Computed values

r²SCAN gives orthorhombic MgRhSn2 (No. 63) a (ρλ)_max (worst transport axis) of 25.2 ×10⁻¹⁶ Ω m².
r²SCAN gives hexagonal Ti3AsN2 (No. 194) a (ρλ)_max (worst transport axis) of 11.3 ×10⁻¹⁶ Ω m².
r²SCAN predicts that hexagonal La5In3Br (No. 193) has a (ρλ)_max (worst transport axis) of 66.7 ×10⁻¹⁶ Ω m².
r²SCAN gives tetragonal Ni12GaSi3 (No. 123) a (ρλ)_max (worst transport axis) of 30.0 ×10⁻¹⁶ Ω m² and a spin polarization of the current of 14 %.